[rVV10] Ca2In2S5, sheet, two layers, turned 180°, S over S: conduction band minimum below the vacuum level = 5.2 eV
[r2SCAN+D3(BJ)] BSe, 2D sheet, two layers, parallel, Se over B: conduction band minimum below the vacuum level = 3.0 eV